Calculated properties

HSE06@PBE gives a (010)-oriented ordered Mg₀.₅Zn₀.₅O surface [Pmc2₁] (16.8 Å slab) an ionization potential (IP) of 6.64 eV. revPBE predicts that a (100)-cut slab of ZrO₂ (t ≈ 10 Å, outermost O atoms replaced with S) has an ionization potential (IP) of 6.40 eV.